First-principles data

Crystal & Space group & Case & Theory & Remark & Result & measured \\
\hline
hexagonal CrMoS4 & P-6m2 & +2.4% biaxial strain in (0001), no Poisson relaxation & r2SCAN+rVV10 & - & min. optical phonon freq. at Γ (imag. as negative) 29.60 cm-1 & - \\
trigonal GaBNAs & P3m1 & 0.5 GPa & r2SCAN meta-GGA & - & density of states within about 0.2 eV of the Fermi energy 0.185 states/eV per atom & - \\
Ga4AlP2As3 & R3m & - & DFT (PBEsol) & - & lattice parameter a 3.942 Å; c-axis lattice parameter 48.28 Å; ρ 4.542 g/cc; average nearest-neighbor distance 2.394 Å; shortest bond length from Ga to its first coordination sphere 2.356 Å; longest Ga–X distance (X = first-shell neighbor) 2.454 Å & - \\
MoTe2 & - & free-standing 2D crystal, biaxial in-plane strain ε = -0.5% & MS2 & - & electron affinity 3.71 eV & - \\
tetragonal NbScBa2O6 & P4/mmm & - & r2SCAN meta-GGA & - & theoretical lowest direct bandgap 1.026 eV & - \\
trigonal Mo2W2S5Se3 & P3m1 & - & PBE+D3(BJ) & - & mean atomic volume 18.2 A^3/atom & - \\
tetragonal NiMnCoFe3 & P4mm & [001]–[110] shear strain: +1.2% & DFT-LDA & doubtful & magnetic moment per atom 0.53 Bohr magnetons per atom & - \\
CuAu-ordered In0.5Ga0.5Sb & P-4m2 & uniaxial strain ∥ [110]: +2% & PET-OMat-S (machine-learned potential) & - & energy difference ΔE with respect to the unstrained lattice 1.666 meV/atom; σ (uniaxial, tension positive) 0.797 GPa & - \\
cubic AlNi & P213 & - & DFT (PBE) & - & density of states within about 0.2 eV of the Fermi energy 0.313 states/eV per atom & - \\
AlTaO4 & P2/c & - & DFT (PBEsol) & - & ρ 7.477 g/cc; average nearest-neighbor distance 1.901 Å; lattice parameter a 4.530 Å; lattice parameter b 5.457 Å; c-axis lattice parameter 4.888 Å; β (conventional cell) 91.40 ° & AlTaO4 (alumotantite, Pbcn): density 7.47 g/cm³ \\
Fe5Co2 & Fmmm & -2.4% biaxial strain in the (001) plane & EAM (force field) & - & energy difference ΔE with respect to the unstrained lattice 15.82 meV/atom; mean in-plane stress σ∥ (positive = tensile) -9.698 GPa & - \\
RuIr3Si8 & C2/m & - & rSCAN & - & density of states within about 0.4 eV of the Fermi energy 0.400 states/eV per atom & - \\